DFT results

## wurtzite AlN, nearest-neighbor Sc_Al–Si_Al pair, charge 0, spin 1/2, about C1 symmetry, nucleus: Al with 4 N at 1.87 to 1.90 Å, 5.29 Å from the atom with the most spin
DD-PBE0 on HSE06 geometries results
aluminum-27 nuclear quadrupole coupling eQV_zz/h: 2.55 MHz
net spin within the atom's Voronoi cell: 0.007 electrons